* hydrogen transfer from adsorbed H2O to the Si-terminated (10-11) surface of hexagonal MoSi2 to form adsorbed OH: r2SCAN+rVV10//rev-vdW-DF2 (remark: the same calculation in rev-vdW-DF2 missed its lab check) energy barrier for the surface reaction from the adsorbed initial state 0.40 eV, transition-state energy relative to the gas-phase reactant -0.13 eV
* acac(ads) → CH3C(O)CC(CH3)O(ads) + H(ads) on NiAl(110) with mixed Al/Ni termination, acac: acetylacetonate: rev-vdW-DF2 (remark: this method missed its lab check) energy barrier for the surface reaction from the adsorbed initial state 0.60 eV
* Al(N(CH3)2)* → Al* + N(CH3)2* on the Mo(110) surface: r2SCAN+rVV10//rev-vdW-DF2 (remark: the same calculation in rev-vdW-DF2 missed its lab check) energy barrier for the surface reaction from the adsorbed initial state 0.64 eV
* breakdown of SiF2CH3 already adsorbed on iridium (111) into CH3* and SiF2*: rev-vdW-DF2 (remark: this method missed its lab check) energy barrier for the surface reaction from the adsorbed initial state 0.40 eV
* breakdown of CH3C(O)NC already adsorbed on copper (111) into CH3CO* and CN*: r2SCAN+rVV10//rev-vdW-DF2 (remark: the same calculation in rev-vdW-DF2 missed its lab check) energy barrier for the surface reaction from the adsorbed initial state 1.16 eV
* reaction Al(CH3)3* → Al(CH3)2* + CH3* on Al-terminated θ-CuAl2(001) precovered with 15.7 Al per nm², 1.46 nm² cell: rev-vdW-DF2 (remark: this method missed its lab check on clean surfaces' barriers; the surface itself rearranges; an adsorbed state may be short-lived) energy barrier for the surface reaction from the adsorbed initial state 0.02 eV
* splitting of adsorbed Ta(NH2)Cl into adsorbed Ta(NH)Cl and one hydrogen adatom on the nitrogen-terminated (10-11) plane of epsilon-phase TaN: RPBE//rev-vdW-DF2 energy barrier for the surface reaction from the adsorbed initial state 0.97 eV
* CH3NH(ads) → CH3(ads) + NH(ads) on mixed-terminated (Al/Sc) Al3Sc(111): RPBE//rev-vdW-DF2 energy barrier for the surface reaction from the adsorbed initial state 1.42 eV
* surface reaction NCCN_ads → CCN_ads + N_ads on single-crystal Ru(0001): r2SCAN+rVV10//rev-vdW-DF2 (remark: the same calculation in rev-vdW-DF2 missed its lab check) energy barrier for the surface reaction from the adsorbed initial state 0.52 eV
* the reaction SiCH3* → CH3* + Si* on Ru/Si-terminated CsCl-type RuSi(110): r2SCAN+rVV10//rev-vdW-DF2 (remark: the same calculation in rev-vdW-DF2 missed its lab check) energy barrier for the surface reaction from the adsorbed initial state 1.65 eV
* the reaction SiH2Br* → SiHBr* + H* on Si-terminated tetragonal WSi2(112): rev-vdW-DF2 (remark: this method missed its lab check; the surface itself rearranges) energy barrier for the surface reaction from the adsorbed initial state 0.49 eV
* SiH3CH3 dissociation into CH3 and SiH3 on the Si-terminated (011) surface of IrSi (lattice axes b < a < c): RPBE//rev-vdW-DF2 (remark: it probably has a faster way to split; further bonds break past the saddle; the reactant is unbound in this method, so this means little) energy barrier for the surface reaction from the adsorbed initial state 1.75 eV
* Ti(CH3)2* dissociation to Ti(CH3)* + CH3* on Si-terminated TiSi2 (C54) (111): RPBE//rev-vdW-DF2 (remark: the saddle is mainly another motion than the bond's breaking) energy barrier for the surface reaction from the adsorbed initial state 0.48 eV
* surface reaction CH3O_ads → CH3_ads + O_ads on single-crystal W(110): r2SCAN+rVV10//rev-vdW-DF2 (remark: the same calculation in rev-vdW-DF2 missed its lab check) energy barrier for the surface reaction from the adsorbed initial state 1.24 eV
* CH2CCH2* → CH2CCH* + H* on the Si-terminated NiSi2(111) surface: rev-vdW-DF2 (remark: this method missed its lab check) energy barrier for the surface reaction from the adsorbed initial state 1.59 eV, transition-state energy relative to the gas-phase reactant -0.45 eV
* reaction SiHBr2* → SiBr2* + H* on Si-terminated ZrSi2(021) (axes c < a < b): r2SCAN+rVV10//rev-vdW-DF2 (remark: the same calculation in rev-vdW-DF2 missed its lab check) energy barrier for the surface reaction from the adsorbed initial state 0.40 eV
* reaction SiIN(C(CH3)(NCH3))(CH3)* → SiN(C(CH3)(NCH3))(CH3)* + I* on Sc/Si-terminated ScSi(010) (axes c < a < b): optB88-vdW//rev-vdW-DF2 (remark: the same calculation in rev-vdW-DF2 missed its lab check; the program warned about an electronic state; the barrier may be far too high, as the path may not begin at the reactant's lowest pose) energy barrier for the surface reaction from the adsorbed initial state 1.15 eV
* surface reaction Al(N(CH3)2)(Cp)(ads) → Al(Cp)(ads) + N(CH3)2(ads) on RhAl(110) with Al/Rh termination: RPBE//rev-vdW-DF2 energy barrier for the surface reaction from the adsorbed initial state 0.54 eV
* AlH2I(ads) → AlHI(ads) + H(ads) on CoAl(110) with mixed Al/Co termination: optB88-vdW//rev-vdW-DF2 (remark: the same calculation in rev-vdW-DF2 missed its lab check) energy barrier for the surface reaction from the adsorbed initial state 0.01 eV, transition-state energy relative to the gas-phase reactant -3.43 eV
* SiClI_ad → SiCl_ad + I_ad on PtSi (011) (Si-terminated, axes b < a < c): r2SCAN+rVV10//rev-vdW-DF2 (remark: the same calculation in rev-vdW-DF2 missed its lab check) energy barrier for the surface reaction from the adsorbed initial state 0.05 eV
* the reaction ZnF* → Zn* + F* on Rh(111): rev-vdW-DF2 (remark: this method missed its lab check) energy barrier for the surface reaction from the adsorbed initial state 0.68 eV
* the reaction Al(N(CH3)2)3F* → Al(N(CH3)2)2F* + N(CH3)2* on Al-terminated γ-TiAl(110): r2SCAN+rVV10//rev-vdW-DF2 (remark: the same calculation in rev-vdW-DF2 missed its lab check; the slab's lower magnetic state isn't used) energy barrier for the surface reaction from the adsorbed initial state 0.58 eV
* Al(CH3)2F* → Al(CH3)2* + F* on the Al-terminated Al3Ti(110) surface: rev-vdW-DF2 (remark: this method missed its lab check; further bonds break past the saddle) energy barrier for the surface reaction from the adsorbed initial state 0.63 eV, transition-state energy relative to the gas-phase reactant -0.70 eV
* dissociation of adsorbed CH3C(CH3)NC into adsorbed CH3C(CH2)NC and H on Ni/Si-terminated NiSi(111) at a preadsorbed Si coverage of 13.0 nm⁻², 1.16 nm² cell: r2SCAN+rVV10//rev-vdW-DF2 (remark: the same calculation in rev-vdW-DF2 missed its lab check on clean surfaces' barriers) energy barrier for the surface reaction from the adsorbed initial state 1.00 eV, ΔΔE_TS (covered − clean, each vs. gas phase) 0.38 eV